An O atom (bonded to 4 In at 2.15 to 2.22 Å; 4.2 Å from the defect's centre; 2.7 Å into the bixbyite In2O3 from the interface) at an O vacancy with added 2 F (charge 0; 0.8 Å into the amorphous Al2O3 from the interface) in a stack of amorphous Al2O3 on bixbyite In2O3(001) was studied in PBEsol ΔSCF on HSE06 geometries (remark: atoms' shifts narrowly missed their lab check; one small model of the interface; includes a wider rearrangement of the stack), where its ΔBE (O 1s, same atom, with defect minus without) equals 0.39 eV, its initial-state contribution to the O 1s core-level shift relative to the same atom without the defect equals 0.39 eV and its final-state (screening) contribution to the O 1s binding energy shift relative to the same atom in the defect-free structure equals 0.00 eV. Within HSE06 ΔSCF on r2SCAN geometries, an O atom (neighbours Ga at 1.83 Å (which has 4 O), Ga at 1.84 Å (4 O), In at 2.17 Å (5 O)) in amorphous InGaZnO4 quenched at 270 K/ps (quenched structure 6, no defects) (remark: not checked against measurements; a learned potential made the glass) is found to have a ΔBE(O 1s) relative to the O mean in the defect-free film of 0.49 eV. An O atom (bonded to 1 Al at 1.81 Å and 3 W at 2.03 to 2.15 Å; 3.0 Å from the defect's centre; 1.1 Å outside the electrode's outer plane) at Cl on O's site (1.8 Å into the amorphous Al2O3 from the electrode's outer plane) in a stack of amorphous Al2O3 between W(110) electrodes with 6.2 more O per nm² was studied in r2SCAN ΔSCF (remark: atoms' shifts narrowly missed their lab check; one small model of the interface; the stack has a lower, rebuilt form; includes a wider rearrangement of the stack; atoms move off their sites; the shift's zero is unsure by a few tenths of an eV), where its shift in the oxygen 1s core-electron binding energy from its mean between 3 and 5.5 Å from the metal in defect-free amorphous Al2O3 equals -0.53 eV. An O atom (in C5H9O2; bonded to C, and to Hf of the surface; one of 2 alike) of reacted tBuCOOH (split into C5H9O2 (on Hf) and H (on O)) on hydroxylated monoclinic HfO2 (-111) facet with 2.3 terminal OH and 2.3 μ-OH groups per nm² (adsorbate coverage of 0.76 per nm²) was studied in PBEsol ΔSCF on r2SCAN+rVV10 geometries (remark: not checked against measurements; other products may be lower), where its core-level O 1s binding-energy shift (relative to O bonded to C in gaseous tBuCOOH) equals -0.79 eV. Within HSE06 ΔSCF on r2SCAN geometries, an O atom (neighbours Ga at 1.83 Å (which has 5 O), In at 2.10 Å (5 O), In at 2.16 Å (4 O); 3.34 Å from the defect) at an O vacancy (charge 0; the missing O was bonded to 3 In and 1 Zn; nearest metals In at 1.7 Å, In at 1.8 Å, In at 2.7 Å, Zn at 2.7 Å and In at 3.6 Å) in amorphous In-Ga-Zn oxide (In:Ga:Zn = 5:1:3) (remark: not checked against measurements; a learned potential made the glass) is found to have a ΔBE(O 1s) relative to the O mean in the defect-free film of -0.29 eV. An O atom (bonded to 4 Hf at 2.09 to 2.24 Å; 4.1 Å into the monoclinic HfO2(001) from the electrode's outer plane) in a stack of monoclinic HfO2(001) sandwiched between TiN(111) electrodes was studied in PBEsol ΔSCF on r2SCAN geometries (remark: atoms' shifts narrowly missed their lab check; one small model of the interface; the shift's zero is unsure by a few tenths of an eV), where its core-level shift (CLS) of O 1s from its mean binding energy in (001)-oriented monoclinic HfO2 between 3 and 5.5 Å from the metal equals 0.35 eV, its initial-state term of the O 1s XPS chemical shift, measured from the mean peak position in monoclinic HfO2(001) at a distance of 3 to 5.5 Å from the metal equals 0.30 eV and its final-state (screening) contribution to the O 1s binding energy shift with respect to the average in monoclinic HfO2(001) at 3–5.5 Å from the metal equals 0.05 eV. An O atom (bonded to C and Hf, and to Si of the surface) of intact adsorbed Hf(MeCp)2Me(OMe) on dried a-SiO2 slab with a free OH coverage of 1.4 nm⁻² and strained Si exposed at the surface (adsorbate coverage of 0.69 per nm²) was studied in HSE06 ΔSCF on r2SCAN+rVV10 geometries (remark: not checked against measurements; one small patch, and a learned potential made the glass; the surface is metastable, as it has a lower form), where its core-level O 1s binding-energy shift (relative to O bonded to C and Hf in gaseous Hf(MeCp)2Me(OMe)) equals 2.00 eV. Within r2SCAN ΔSCF, an O atom (neighbours Zn at 1.94 Å (which has 4 O), Zn at 1.97 Å (4 O), In at 2.13 Å (6 O); 2.43 Å from the defect) at an O vacancy (charge +2; the missing O was bonded to 4 In; nearest metals In at 2.1 Å, In at 2.3 Å, In at 2.3 Å, In at 2.6 Å and Zn at 3.0 Å) in non-crystalline In-Zn oxide of metal composition In:Zn = 1:1 (remark: not checked against measurements; a learned potential made the glass; without the cell's charged background, about 0.2 eV higher per unit of positive charge) is found to have a ΔBE(O 1s) relative to the O mean in the defect-free film of -0.66 eV.